LDA predicts that BaLaFe2O6 (space group Fm-3m) has a density of 7.305 g/cm³, a mean distance to the nearest neighbour of 2.059 Å, a lattice constant a of 7.606 Å, a mean distance from Ba to its 12 nearest neighbours of 2.689 Å and a mean distance from La to its 12 nearest neighbours of 2.689 Å. PBE+D3 gives Sn3SiO8 (space group P2, no. 3) an electron effective mass of 0.21 m_e. PBEsol predicts that the (11-20) surface of ZnSiN2 (space group R3m, no. 160) (t_film = 6.1 Å) has an electron affinity of 4.25 eV. PET-OMAD-S (machine-learned potential) predicts that the (11-20) surface of δ-WN (t_film = 7.1 Å) has a surface energy of 1.93 J/m2. PBEsol gives a Ga_S center in CsRbSCl6 (space group F-43m, no. 216) (1/4 substitution) (remark: doubtful: the moment doesn't fit the electron count, so bands are partly filled on this k-mesh) a net spin moment of the cell of 0.647 μB and a largest spin moment on one atom of 0.025 μB. RPBE predicts that a neutral Ta vacancy in HfTa2Mo2C5 (space group C2/m) (30-atom cell, from the pure elements) (remark: doubtful: it includes the strain energy of another functional's geometry) has a formation energy of 4.31 eV. HSE06+D3(BJ) predicts that a V_As^{0} center in Al2PAs (space group R3m, no. 160) (periodic cell with 28 atoms) has a calculated widest gap near the Fermi level of 1.410 eV, a calculated gap between filled and empty levels of 0.400 eV and a largest spin moment on one atom of 0.140 μB. PBEsol predicts that the (11-20) surface of VGe2Sb (space group R3m, no. 160) (t_film = 3.6 Å) has a density of states within about 0.2 eV of the Fermi level of 0.734 states/eV per atom. PBE gives vanadium replacing tin (site 2 of 2) in SnC (space group P6_3mc, no. 186) (doped with 25% vanadium and biaxially strained by +0.8% in the (0001) plane) a net spin moment of the cell of 1 μB and a largest spin moment on one atom of 0.896 μB. WC predicts that N substituting for O (site 1 of 2) in Cs3TaO8 (space group I-42m) (1 in 16) (remark: doubtful: it includes the strain energy of another functional's geometry) has a substitution energy of 2.34 eV. PBE predicts that ZrTiSi2 (space group Pmn21) has a lattice constant a of 3.727 Å, a lattice constant b of 6.773 Å, a lattice constant c of 5.183 Å, a density of 4.957 g/cm³, a mean distance to the nearest neighbour of 2.545 Å and a shortest distance between two atoms of 2.442 Å. SevenNet-0 (machine-learned potential) predicts that FeCoPd4 (space group Cm, no. 8) has an elastic Debye temperature of 254.8 K. r2SCAN predicts that a Ge_Si^{0} center in Ge2SiC (space group P-4m2, no. 115) (periodic cell with 32 atoms) has a density of states within about 0.4 eV of the Fermi level of 0.061 states/eV per atom. MACE-MPA-0 (machine-learned potential) predicts that ThCo2Si2 (space group I4/mmm, no. 139) has a formation energy of -0.81 eV/atom. PBE+D4 predicts that the (11-20) surface of GaAlN2 (space group R3m, no. 160) (t_film = 6.3 Å) (remark: doubtful: it includes the strain energy of another functional's geometry) has a surface energy of 2.45 J/m2. PET-OMat-S (machine-learned potential) gives an As_Ga^{0} center in CuPt-type InGaAs2 (relative to the pure elements, supercell of 28 atoms) a formation energy of 1.51 eV.